Computed values

compound & space group & case & functional & remark & result \\
\hline
Au4 Fe1 & I4/mmm & - & DFT (PBEsol) & - & elastic stiffness c13 156.9 GPa; elastic stiffness c33 200.5 GPa; elastic stiffness c44 44.49 GPa; highest spin moment of any atom 2.948 Bohr magnetons; Poisson's ratio (Voigt–Reuss–Hill average) 0.402; longitudinal wave speed c_L in a polycrystal 3.558 km s⁻¹ \\
Ga1 Pt4 Zn3 & I4/mmm & (100) slab, 10.0 Å thin film & HISS & - & vacuum work function 4.68 eV \\
FeCo3 & P-3m1 & (10-10) surface, 6.4 Å film & DFT (PBEsol) & - & mean NN distance 2.399 Å; film thickness measured between the outermost atomic centers 5.220 Å; minimum atomic pair distance r_min 2.377 Å \\
Ba1 Ga1 Pt1 Sn2 & I4mm & Eu-on-Ba substitution (Eu_Ba), site fraction 1/5 & DFT (PBEsol) & - & unit-cell edge length a 4.730 Å; lattice parameter c 10.84 Å; mean distance between the dopant and its 17 nearest neighbours 3.581 Å; ΔV/V (per-atom volumes) -1.270 % \\
F3 K1 Sn1 & R-3 & O-on-F substitution (O_F), dopant: O, 8.33% & DFT (LDA) & - & net μ_spin per cell 1 Bohr magnetons; highest spin moment of any atom 0.253 Bohr magnetons \\
C3 Nb2 Ta1 & P4/nmm & (100) slab, 9.4 Å thin film & r²SCAN+SOC & - & mean density of states in a window of roughly ±0.2 eV centred on E_F 0.308 states/eV per atom \\
Mg3 Zr4 & P63/m & neutral vacant Zr site (Va_Zr) (next to 3 Mg and 9 Zr), 28-site supercell, μ_Zr at the Zr-rich limit & revTPSS & doubtful: it includes the strain energy of another functional's geometry & E_form 2.71 eV \\
Ge1 Si1 & P4122 & (001) slab, 4.2 Å film with H-terminated surfaces & DFT (PBEsol) & - & electron affinity 3.03 eV \\
LaSc2Al3 & P4/mmm & (110) surface, 12.2 Å film & hybrid DFT (HSE06) & - & theoretical band gap 0.00 eV \\
Au4 Cu3 Ni1 Sn4 & Pmmm & neutral antisite Sn on the Cu sublattice (Sn_Cu) (site 3 of 3), 24-atom supercell & r²SCAN+SOC & - & mean density of states in a window of roughly ±0.4 eV centred on E_F 0.361 states/eV per atom \\
Be2 P2 Sr1 & I4/mmm & neutral vacant P site (Va_P), 25-atom supercell & DFT (r2SCAN) & - & avg. 1NN radial relaxation around the defect (+ outward, − inward) 0.008 Å; maximum host-atom displacement 0.073 Å \\
Fe4 W1 Zn1 & F-43m & neutral vacant Fe site (Va_Fe), 24-atom supercell & HISS & - & mean density of states in a window of roughly ±0.4 eV centred on E_F 0.238 states/eV per atom; spin polarisation of the electronic states near the Fermi level 22.53 %; net μ_spin per cell 36.01 Bohr magnetons; highest spin moment of any atom 3.175 Bohr magnetons \\